DFT results

r2SCAN+rVV10 run on a single Ir adatom on Al(111) under 1.5% of biaxial tension (remark: this method missed its lab check on metal adatoms; the adatom is metastable, as it's lower once it enters or rearranges the surface; it's partly embedded in the top layer) finished: adsorption energy relative to the free atom (negative = bound) = -6.913 eV
rev-vdW-DF2 run on individual W adatom on the TiN(111) slab whose next-layer N sites are saturated with adsorbed NH (remark: the same calculation in r2SCAN+rVV10 missed its lab check on metal adatoms; the adatom is metastable, as it's lower once it enters or rearranges the surface; it has partly or wholly broken a bond of the surface; an idealized termination) finished: adsorption energy relative to the free atom (negative = bound) = -6.507 eV
rev-vdW-DF2 run on one adsorbed tin atom on a dimerized Si(100)-(2×1) surface whose dimer atoms each carry a single chlorine atom (remark: the same calculation in r2SCAN+rVV10 missed its lab check on metal adatoms; the adatom is metastable, as it's lower once it enters or rearranges the surface) finished: adsorption energy relative to the free atom (negative = bound) = -1.541 eV
r2SCAN+rVV10 run on single Au adatom on 3% biaxially tensile-strained Cu(110) (remark: this method missed its lab check on metal adatoms) finished: adsorption energy relative to the free atom (negative = bound) = -4.093 eV